When initially clean Mo(110) after adsorption of 1.2 S atoms per nm² (lateral cell area of 0.84 nm²) is calculated with r2SCAN+rVV10, the mean Bader charge before modification of surface Mo bonded to 1 S of the added atoms is -0.07 e, the average Bader charge on surface Mo atoms with 1 added S, after surface modification is 0.15 e, the average backbond length to Mo before the modification for surface Mo bound to 1 of the added S (intact backbonds only) is 2.695 Å and the average backbond length to Mo after the modification for surface Mo bound to 1 of the added S (intact backbonds only) is 2.716 Å.